ordered In0.5Ga0.5S0.5Se0.5 (P-6m2), +1.5% biaxial strain in the (0001) plane, other dimensions held by PBE+D3(BJ) -> strain energy 3.576 meV/atom, avg. in-plane stress (+ = tension) 1.463 GPa
ordered Ge0.625Si0.375 (P3m1), +1.2% biaxial strain in the (0001) plane by r2SCAN meta-GGA -> strain energy 3.654 meV/atom, avg. in-plane stress (+ = tension) 2.354 GPa
TiMoS4 (P-6m2), -1.5% uniaxial strain along [1-100], other dimensions held by rev-vdW-DF2 -> strain energy 2.591 meV/atom, tension-positive uniaxial stress -2.812 GPa
Co2PtNi2 (R3m), +2.4% biaxial strain in the (0001) plane by EAM (force field) -> strain energy 12.33 meV/atom, avg. in-plane stress (+ = tension) 6.587 GPa
GaS (gallium(II) sulfide), two-dimensional structure, +1.6% uniaxial strain in its plane, at right angles to a shortest lattice vector by revPBE+D3(BJ) -> strain energy 1.700 meV/atom, uniaxial stress (tension positive) 1.264 N/m
Al3InN4 (Cm), +1.5% uniaxial strain along [010], other dimensions held by r2SCAN meta-GGA -> strain energy 2.577 meV/atom, tension-positive uniaxial stress 4.963 GPa
TbLaTe6, two-dimensional structure, -0.8% biaxial strain in its plane by PET-OMat-S (machine-learned potential) -> strain energy 1.814 meV/atom, avg. in-plane σ2D (tension > 0) -1.553 N/m
AlB7N8 (Cm), +3% biaxial strain in the (001) plane, other dimensions held by DFT (PBE) -> strain energy 29.37 meV/atom, avg. in-plane stress (+ = tension) 23.03 GPa
MnCo7 (P4/mmm), -1.2% biaxial strain in the (001) plane by MEAM (force field) -> strain energy 2.540 meV/atom, avg. in-plane stress (+ = tension) -3.078 GPa
ordered Cd0.5Hg0.5Se (R3m), -3% biaxial strain in the (0001) plane by DFT (PBEsol) -> strain energy 14.10 meV/atom, avg. in-plane stress (+ = tension) -2.575 GPa
SnGeO2 (P4/nmm), +3% uniaxial strain along [110], other dimensions held by optB88-vdW -> strain energy 7.675 meV/atom, tension-positive uniaxial stress 4.874 GPa
wurtzite AlAs (P63mc), +3% biaxial strain in the (0001) plane by SevenNet-0 (machine-learned potential) -> strain energy 17.19 meV/atom, avg. in-plane stress (+ = tension) 3.679 GPa
LaYGeI2, two-dimensional structure, -1.5% biaxial strain in its plane by MACE-MPA-0 (machine-learned potential) -> strain energy 3.485 meV/atom, avg. in-plane σ2D (tension > 0) -1.136 N/m
Ga3PSb2 (P3m1), +2% uniaxial strain along [11-20] by PET-OMAD-S (machine-learned potential) -> strain energy 2.278 meV/atom, tension-positive uniaxial stress 1.440 GPa
ordered Ge0.75Si0.25 (P3m1), -4.5% biaxial strain in the (0001) plane by SevenNet-0 (machine-learned potential) -> strain energy 30.56 meV/atom, avg. in-plane stress (+ = tension) -5.045 GPa
HfGeO4 (hafnium germanate) (Cmmm), +3% biaxial strain in the (001) plane, other dimensions held by SevenNet-l3i5 (machine-learned potential) -> strain energy 25.52 meV/atom, avg. in-plane stress (+ = tension) 11.11 GPa
BN (boron nitride), two-dimensional structure, +2.4% uniaxial strain along a shortest lattice vector by Tersoff (force field) -> strain energy 11.93 meV/atom, uniaxial stress (tension positive) 5.873 N/m
Sr2TiSnO6 (I4/m), -1.5% biaxial strain in the (100) plane by optB88-vdW -> strain energy 5.941 meV/atom, avg. in-plane stress (+ = tension) -5.005 GPa
Mg2CdZnO4 (Pm), +1.12% shear strain between [001] and [010] by PET-MAD-S 1.6 (machine-learned potential) -> strain energy 0.175 meV/atom, shear stress σs 0.378 GPa
In2AlP2As (P3m1), +3% biaxial strain in the (0001) plane by GFN1-xTB (tight binding) -> strain energy 14.86 meV/atom, avg. in-plane stress (+ = tension) 3.256 GPa
TiCoNiSi6 (P3m1), +2% uniaxial strain along [11-20], other dimensions held by PET-OMat-S (machine-learned potential) -> strain energy 3.655 meV/atom, tension-positive uniaxial stress 4.083 GPa
ordered Na0.5Li0.5Cl (P4/mmm), -4.5% biaxial strain in the (001) plane by DFT (PBE) -> strain energy 18.57 meV/atom, avg. in-plane stress (+ = tension) -3.542 GPa
GaIn3N4 (P3m1), +1.8% shear strain between [11-20] and [0001] by PBE+SOC -> strain energy 0.706 meV/atom, shear stress σs 0.829 GPa
La4Y2O9 (C2/m), +1.6% biaxial strain in the (001) plane by DFT (PBE) -> strain energy 1.865 meV/atom, avg. in-plane stress (+ = tension) 1.199 GPa